{"formula": "AgCu2Al5", "sg": "No. 8", "case": "V_Al^{0} (next to 8 Al and 5 Cu), 24-atom host supercell", "xc": "SCAN+rVV10", "density of states within about 0.4 eV of the Fermi level [states/eV per atom]": 0.321}
{"formula": "Sc2RuZn4", "sg": "No. 129", "case": "(100) facet, 16.7 Å thin film", "xc": "DFT-r2SCAN", "mean distance to the nearest neighbour [Å]": 2.555, "distance between the film's outermost nuclei [Å]": 16.20, "shortest distance between two atoms [Å]": 2.457}
{"formula": "Cs2TcBr4I2", "sg": "No. 139", "case": "(100) facet, 15.5 Å thin film", "xc": "DFT-HSE06", "density of states within about 0.2 eV of the Fermi level [states/eV per atom]": 0.521}
{"formula": "YRh2B2C", "case": "(100) film, about 8 Å thick, with Ir for the outermost Rh", "xc": "DFT-PBEsol", "density of states within about 0.2 eV of the Fermi level [states/eV per atom]": 0.386}
{"formula": "CsCuF3", "sg": "I4/mcm", "case": "neutral H interstitial, 30-atom cell", "xc": "DFT-r2SCAN", "density of states within about 0.4 eV of the Fermi level [states/eV per atom]": 0.265}
{"formula": "YTiGe", "sg": "I4/mmm", "case": "(100) surface, 6.0 Å film", "xc": "r2SCAN+rVV10", "density of states within about 0.2 eV of the Fermi level [states/eV per atom]": 0.579, "spin polarisation near the Fermi level [%]": 0.21, "largest spin moment on one atom [μB]": 1.589}
{"formula": "Zr3NbC2N2", "sg": "No. 166", "case": "Ta_Nb, substituted fraction x = 1/4", "xc": "r2SCAN+SOC", "density of states within about 0.4 eV of the Fermi level [states/eV per atom]": 0.298}
{"formula": "HfZr3Ti4N4", "sg": "No. 6", "case": "V_N^{0} (next to 5 Ti and 1 Zr), 24-atom host supercell", "xc": "DFT-PBEsol", "density of states within about 0.4 eV of the Fermi level [states/eV per atom]": 0.636}
{"formula": "LiCrGe2O6", "sg": "No. 15", "case": "(001) facet, 10.2 Å thin film", "xc": "BEEF-vdW", "remark": "doubtful: it includes the strain energy of another functional's geometry", "surface energy [J/m2]": 1.1}
{"formula": "Sc2Ni6B", "sg": "Fm-3m", "case": "C substituting for B, 1 in 4", "xc": "DFT-PBEsol", "substitution energy [eV]": 1.0}
{"formula": "TiNiSi4", "sg": "No. 12", "case": "Ni_Ti^{0}, supercell size: 36 atoms, reference: pure elements", "xc": "DFT-PBEsol", "formation energy [eV]": 1.9}
{"formula": "MnFeCo4Ni8", "sg": "Cm", "xc": "MEAM (force field)", "shear modulus (Hill average) [GPa]": 83.43, "Young's modulus (Hill average) [GPa]": 219.7, "highest zone-centre vibration of the computed cell [cm⁻¹]": 305.2, "energy of mixing from FeCo2Ni4 and MnCo2Ni4 in the R3m structure [meV/atom]": -2.587, "Poisson's ratio (Hill average)": 0.317, "longitudinal speed of sound in a polycrystal [km/s]": 5.987}
{"formula": "CaY2ZrP4", "sg": "No. 10", "case": "Ti_Y (site 2 of 2), substituted fraction x = 1/8", "xc": "HSEsol", "density of states within about 0.4 eV of the Fermi level [states/eV per atom]": 0.114}
{"formula": "PtAu5", "sg": "No. 65", "case": "(010) facet, 6.0 Å thin film", "xc": "DFT-r2SCAN", "surface energy [J/m2]": 1.2}
{"formula": "FrCdI3", "sg": "No. 12", "case": "(001) facet, 18.2 Å thin film", "xc": "DFT-HSE06", "electron affinity [eV]": 2.6}
{"formula": "KFeAlH6", "sg": "C2", "xc": "DFT (LDA)", "mean electron effective mass [m_e]": 1.40}
{"formula": "Pd5Au4Bi", "sg": "No. 123", "case": "(110) facet, 4.7 Å thin film", "xc": "HISS", "density of states within about 0.2 eV of the Fermi level [states/eV per atom]": 0.306}
{"formula": "CrZrTaC3", "sg": "No. 44", "case": "(010) facet, 6.7 Å thin film", "xc": "DFT-PBEsol", "work function [eV]": 3.8}
{"formula": "Si3CGe2", "sg": "No. 20", "case": "V_Si^{0} (next to 1 C), supercell size: 24 atoms, reference: pure elements", "xc": "DFT-HSE06", "remark": "doubtful: it includes the strain energy of another functional's geometry", "formation energy [eV]": 2.8}
{"formula": "KNa2P", "sg": "No. 225", "case": "(110) facet, 7.6 Å thin film", "xc": "LAK", "ionization energy [eV]": 3.3}
{"formula": "Mg3Sc3Rh2", "sg": "P-62m", "case": "neutral Sc vacancy, 24-atom cell, from the pure elements", "xc": "PET-OMat-S (machine-learned potential)", "formation energy [eV]": 2.7}
{"formula": "TaW2Mo5", "sg": "No. 139", "case": "Zr_W, substituted fraction x = 1/8", "xc": "DFT-r2SCAN", "substitution energy [eV]": 0.0}
{"formula": "Rb2LiCrI6", "case": "(10-10) film, about 14 Å thick (on the ordered crystal's own axes)", "xc": "DFT-r2SCAN", "largest spin moment on one atom [μB]": 3.146}
{"formula": "TiAlPt10P2", "sg": "No. 139", "xc": "DFT-HSE06", "computed band gap [eV]": 0.0}